Crystal; Symmetry; Functional; Remark; Enthalpy of mixing ΔH_mix from the Pm end members PtPd3Ge2Si2 and PtIr3Ge2Si2 [meV atom⁻¹]
PtIrPd2Ge2Si2; Pm; WC; doubtful: it includes the strain energy of another functional's geometry; -10.96